Computed values

We ran PW91 on InGaNAs (11-20) (space group R3m) (7.4 Å thin film) (remark: doubtful: it includes the strain energy of another functional's geometry) and found that its surface formation energy is 0.5 J m-2.

When Ta3Ge4Si2 (001) (space group C2) (13.4 Å thin film) is calculated with PBEsol, the surface formation energy is 2.3 J m-2.

We ran r2SCAN on Ta (110) (space group Im-3m) (18.6 Å thin film) (remark: doubtful: it includes the strain energy of another functional's geometry) and found that its surface formation energy is 2.5 J m-2. As measured, Ta (Im-3m) has a mean surface energy of 2.5 J/m² (solid at melting point).

When theta-TaN (11-20) (space group P-6m2) (8.8 Å thin film) is calculated with revPBE (remark: doubtful: it includes the strain energy of another functional's geometry), the surface formation energy is 2.9 J m-2.

We ran r2SCAN on intermetallic HfRh3 (111) (space group Pm-3m) (9.0 Å thin film) and found that its surface formation energy is 2.3 J m-2.

When the (10-10) face of silver chloride (AgCl) (space group P6_3mc) (3.6 Å thin film) is calculated with PBEsol, the surface formation energy is 0.1 J m-2.

When the (11-20) face of niobium molybdenum boride (NbMoB4) (space group P6/mmm) (6.2 Å thin film) is calculated with PBEsol, the surface formation energy is 2.6 J m-2.

When the (100) face of calcium gallium silicide (CaGa3Si) (space group I4mm) (9.0 Å thin film) is calculated with PBE+D3 (remark: doubtful: it includes the strain energy of another functional's geometry), the surface formation energy is 0.7 J m-2.

We ran r2SCAN on GeSnSSe (11-20) (space group R3m) (8.0 Å thin film) and found that its surface formation energy is 0.2 J m-2.

We ran r2SCAN on the (001) surface of HfTa2C3 (space group I4/mmm) (20.2 Å film) and found that its surface formation energy is 1.7 J m-2.

We ran revPBE on the (010) face of zirconium platinum silicide (ZrPtSi2) (space group Pmc2_1) (20.8 Å thin film) (remark: doubtful: it includes the strain energy of another functional's geometry) and found that its surface formation energy is 2.3 J m-2.

We ran PBEsol+D3(BJ) on intermetallic CaBi2 (001) (space group Cmcm) (9.1 Å thin film) (remark: doubtful: it includes the strain energy of another functional's geometry) and found that its surface formation energy is 1.0 J m-2.

When the (001) surface of rock-salt TiN (space group Fm-3m) (12.7 Å film) is calculated with RPBE (remark: doubtful: it includes the strain energy of another functional's geometry), the surface formation energy is 1.0 J m-2.

We ran PBE on the (100) surface of Zn3O2S (space group Imm2) (6.9 Å film) and found that its surface formation energy is 0.5 J m-2.

When the (010) surface of Ca2AgGa (space group Amm2) (6.1 Å film) is calculated with PBEsol, the surface formation energy is 0.8 J m-2.

When intermetallic Nb2VSn (010) (space group Ama2) (11.0 Å thin film) is calculated with LDA (remark: doubtful: it includes the strain energy of another functional's geometry), the surface formation energy is 2.5 J m-2.

We ran PBE+D3(BJ) on ordered Ga0.2Al0.8As (11-20) (space group R3m) (6.1 Å thin film) (remark: doubtful: it includes the strain energy of another functional's geometry) and found that its surface formation energy is 1.0 J m-2.

When tetragonal CrB (110) (6.1 Å thin film) is calculated with PBEsol, the surface formation energy is 3.3 J m-2.

When the (001) surface of rock-salt SnTe (space group Fm-3m) (6.3 Å film) is calculated with PBEsol, the surface formation energy is 0.2 J m-2.

When the (110) surface of stishovite (SiO2) (space group P42/mnm) (9.0 Å film) is calculated with non-SCC DFTB (tight binding), the surface formation energy is 0.7 J m-2. Experiment gives SiO2 (amorphous) a mean surface energy of 0.27 J/m² (surface enthalpy).

When the (100) face of thorium rhodium silicide (ThRhSi3) (space group I4mm) (8.5 Å thin film) is calculated with r²SCAN+SOC (remark: doubtful: it includes the strain energy of another functional's geometry), the surface formation energy is 1.3 J m-2.

We ran WC on intermetallic FeNiZnSn (110) (space group P4mm) (6.4 Å thin film) (remark: doubtful: it includes the strain energy of another functional's geometry) and found that its surface formation energy is 1.2 J m-2.

We ran LDA on PdSeS (010) (space group Pca2_1) (17.1 Å thin film) (remark: doubtful: it includes the strain energy of another functional's geometry) and found that its surface formation energy is 1.0 J m-2.

When the (001) surface of CaF2 (space group Pnma) (7.0 Å film) is calculated with PET-MAD-S 1.6 (machine-learned potential), the surface formation energy is 0.6 J m-2. In the lab, CaF2 (fluorite, Fm-3m) shows a surface energy of 0.45 J/m² (controlled cleavage).

We ran PET-MAD-S 1.6 (machine-learned potential) on ordered In0.5Ga0.5P (11-20) (space group P3m1) (4.0 Å thin film) and found that its surface formation energy is 0.6 J m-2.

When the (100) face of gallium aluminum antimonide (Ga2AlSb3) (space group Imm2) (4.3 Å thin film) is calculated with PET-MAD-S 1.6 (machine-learned potential), the surface formation energy is 0.5 J m-2.

We ran PET-OMat-S (machine-learned potential) on intermetallic TiMoAl4 (100) (space group P2/m) (12.2 Å thin film) and found that its surface formation energy is 1.5 J m-2.

We ran r²SCAN+D4 on the (100) surface of In2GaSb3 (space group I-4m2) (9.0 Å film) (remark: doubtful: it includes the strain energy of another functional's geometry) and found that its surface formation energy is 0.6 J m-2.

We ran LDA on the (101) face of tantalum silicide (Ta2Si) (space group I4/mcm) (9.7 Å thin film) and found that its surface formation energy is 3.0 J m-2.

When the (100) face of tungsten chromium silicide (WCrSi4) (space group C2/m) (7.7 Å thin film) is calculated with PBE (remark: doubtful: it includes the strain energy of another functional's geometry), the surface formation energy is 2.3 J m-2.

When the (100) surface of NaMgAs (space group P4/nmm) (10.9 Å film) is calculated with LAK (remark: doubtful: it includes the strain energy of another functional's geometry), the surface formation energy is 0.6 J m-2.

When chalcopyrite AgGaS2 (110) (space group I-42d) (6.0 Å thin film) is calculated with rev-vdW-DF2 (remark: doubtful: it includes the strain energy of another functional's geometry), the surface formation energy is 0.5 J m-2.